Calculated properties

Task: estimate the r2SCAN, with polar phonons by Feynman's polaron result for Na2HgGeO4 [I-4].
Answer: Fröhlich polaron mass for electrons 0.573 m_0

Q: What does DD-r2SCANH with spin-orbit coupling give for La2Pd2O5 [P42/m, No. 84]?
A: The calculated band gap is 2.86 eV.

Q: What does r2SCAN+rVV10 give for BaPb2S3 [Immm]?
A: The electron effective mass is 0.33 m_0.

Q: What does r2SCAN+rVV10 give for CsTa(PO4)2 [P21/m, No. 11]?
A: The total magnetic moment per atom is 0.00 Bohr magnetons per atom.